Computed values

PbBi2S4 (space group Pnma) by r2SCAN+rVV10 -> theoretical density 7.15 g cm⁻³, decomposition energy ΔE_d (compound minus competing phases) -3 meV atom⁻¹, cohesive energy per atom 3.45 eV/atom; vs expt.: density 7.18 g/cm³ (galenobismutite, X-ray density)
Cs1 Fe2 O4 (space group C2) by r2SCAN+U -> maximum magnetic moment on an individual atom 3.41 Bohr magnetons, J_s 0.00 T, lowest energy among non-FM spin configurations, referenced to FM -178 meV per magnetic atom
F8 Mn1 Sb1 (space group C2/c) by r2SCAN+U (remark: the magnetic order is undecided) -> net magnetization 0.00 μB/atom
Ag1 Cl4 Cu1 Hg1 (space group I-4) by HSE06 -> calculated min. direct gap 2.01 eV, theoretical density 4.34 g cm⁻³, decomposition energy ΔE_d (compound minus competing phases) 23 meV atom⁻¹